Computed values

With r2SCAN+rVV10, we obtain for PtSi(011) on YCuO2(10-10) (remark: this method failed a lab check: work of separation) a work of separation of 1.70 J/m².